Simulation summary

GGA-PBEsol predicts that Zr$_2$Ge [P4/nmm, No. 129] has a lowest zone-center optical phonon frequency (negative if imaginary) of 107.6 cm-1.
PET-OMat-S (machine-learned potential) gives Cu$_4$GeTe$_5$ [R$\bar{3}$m, No. 166] a lowest zone-center optical phonon frequency (negative if imaginary) of -38.35 cm-1.
r²SCAN gives InNb$_2$ [Cmcm, No. 63] a lowest zone-center optical phonon frequency (negative if imaginary) of 46.41 cm-1.
MACE-MPA-0 (machine-learned potential) gives AuRbS$_2$ [Cmcm, No. 63] (remark: doubtful: it relaxed to a cell whose proportions differ from the given one's by over 8%) a lowest zone-center optical phonon frequency (negative if imaginary) of -31.99 cm-1.
MACE-MPA-0 (machine-learned potential) gives Ga$_2$CuIr$_2$CrV$_2$ [P$\bar{4}$m2, No. 115] a lowest zone-center optical phonon frequency (negative if imaginary) of 29.56 cm-1.
PET-OMAD-S (machine-learned potential) predicts that BeCu2TiSe4 [I-42m] has a lowest zone-center optical phonon frequency (negative if imaginary) of 62.05 cm-1.
r²SCAN gives V$_3$Cr [P4/nmm, No. 129] a lowest zone-center optical phonon frequency (negative if imaginary) of 55.24 cm-1.
HSE predicts that Pb$_3$PdBa [I4mm, No. 107] has a lowest zone-center optical phonon frequency (negative if imaginary) of 44.17 cm-1.
r²SCAN predicts that scheelite-type ReRbO$_4$ (+2% isotropic strain within the (100) plane) has a lowest zone-center optical phonon frequency (negative if imaginary) of 42.49 cm-1, a ⟨ε$_∞$⟩ of 2.533 and a n$_{avg}$ (long-wavelength limit, mean over directions) of 1.591.
GGA-PBEsol gives Ir4In3Sn3 [P2/m] a lowest zone-center optical phonon frequency (negative if imaginary) of 64.42 cm-1.
r²SCAN predicts that α-V$_2$Mg$_2$O$_7$ [P2$_1$/c, No. 14] has a lowest zone-center optical phonon frequency (negative if imaginary) of 118.3 cm-1.
PET-MAD-S 1.6 (machine-learned potential) gives YLa$_5$Sb$_6$ [C2/m, No. 12] a lowest zone-center optical phonon frequency (negative if imaginary) of 61.22 cm-1.
GGA-PBEsol predicts that Cr2ZnN [P63/mmc] has a lowest zone-center optical phonon frequency (negative if imaginary) of 86.88 cm-1.
MACE-MPA-0 (machine-learned potential) predicts that MgRu$_3$Ta$_8$ [P4/mmm, No. 123] has a lowest zone-center optical phonon frequency (negative if imaginary) of 38.91 cm-1.
PET-MAD-S 1.6 (machine-learned potential) predicts that PbSiP2 [I-42d] has a lowest zone-center optical phonon frequency (negative if imaginary) of 42.23 cm-1.
DFT-LDA gives CO$_2$ phase III (at 4 gigapascals) a lowest zone-center optical phonon frequency (negative if imaginary) of 102.4 cm-1.
PET-OMat-S (machine-learned potential) gives Co6AgAl2 [Fmmm] a lowest zone-center optical phonon frequency (negative if imaginary) of 121.4 cm-1.
PET-OMAD-S (machine-learned potential) predicts that Ag2SiSSe2 [Cmc21] has a lowest zone-center optical phonon frequency (negative if imaginary) of 24.26 cm-1.
PET-OMat-S+D3(BJ) (machine-learned potential) gives C$_3$H$_6$N$_8$O [P2$_1$/c, No. 14] (at 1 gigapascals) a lowest zone-center optical phonon frequency (negative if imaginary) of 51.61 cm-1.
SevenNet-l3i5+D3(BJ) (machine-learned potential) gives Mg$_2$GeTe$_4$ [I$\bar{4}$2m, No. 121] (remark: doubtful: it relaxed to a cell whose proportions differ from the given one's by over 8%) a lowest zone-center optical phonon frequency (negative if imaginary) of 55.44 cm-1.
EAM (force field) gives Cu$_2$Pt$_5$Zr [I4/mmm, No. 139] a lowest zone-center optical phonon frequency (negative if imaginary) of 69.58 cm-1.
PET-OMat-S (machine-learned potential) gives Zn$_3$MgS$_3$Te [R3m, No. 160] a lowest zone-center optical phonon frequency (negative if imaginary) of 43.95 cm-1.
rVV10 gives C$_6$H$_{18}$Cr$_2$N$_{12}$ [R$\bar{3}$, No. 148] (at 4 gigapascals) a lowest zone-center optical phonon frequency (negative if imaginary) of 63.63 cm-1.
PET-MAD-S 1.6 (machine-learned potential) predicts that Na$_2$CaI$_4$ [C2/m, No. 12] has a lowest zone-center optical phonon frequency (negative if imaginary) of 20.95 cm-1.